A (110)-oriented film of SrTe (about 9 Å thick, with barium in place of the outermost strontium) was studied in hybrid DFT (HSE06), where its electron affinity χ equals 2.1 eV.